DFT results

1. zinc tungsten oxide (ZnW2O6) (Pmn21): r2SCAN+U volume 11.6 A^3/atom